Simulation summary

Within r²SCAN+rVV10, the (211) surface of antipolar orthorhombic (Pbca) Hf0.5Zr0.5O2 (long axis a, bare, lowest termination found) (remark: not checked against measurements) is found to have a surface energy of 1.56 J/m².
the O atom occupying a grain-boundary interstice in hcp Ru, asymmetric 77° boundary, (9 $\bar{5}$ $\bar{4}$ $\bar{3}$)/($\bar{3}$ 8 $\bar{5}$ $\bar{7}$) (site no. 60 of 116 in order of increasing energy from a machine-learning potential, 1.09 solutes per nm²) was studied in PBEsol + Landauer transport (remark: the same calculation in r2SCAN missed its lab check on pure metals' clean boundaries), where its specific resistance added to the clean boundary's equals 0.093 fΩ m², its specific resistance equals 0.799 fΩ m², its mean electron reflection probability (incident from the (9 -5 -4 -3) grain) equals 54.2 %, its mean electron reflection probability (incident from the (-3 8 -5 -7) grain) equals 57.6 % and its Landauer conductance per area equals 0.6992 ×10¹⁵ S/m².